Computed values

compound, case, theory, remark, result
amorphous Ga-Zn oxide (Ga:Zn = 1:2), "O atom (bonded to 1 Ga and 3 Zn; 3.09 Å from the defect) at interstitial H (charge +1; as a hydroxyl; nearest metals Zn at 2.5 Å, Zn at 2.5 Å, Zn at 2.7 Å, Zn at 2.9 Å and Zn at 3.2 Å)", LAK on r²SCAN geometries, such values missed their lab check; a learned potential made the glass; includes a lasting rearrangement of the glass, C_Q(¹⁷O) 1.96 MHz
overlayer of N(CH3)2 on Si-terminated TaSi2(10-12), A = 1.53 nm², rev-vdW-DF2, "not checked against measurements; the surface itself rearranges; a forced packing, past saturation", "adsorbate formation energy, averaged over all adsorbates at 6.5/nm², with respect to CH4(g), NH3(g) and H2(g) 1.87 eV"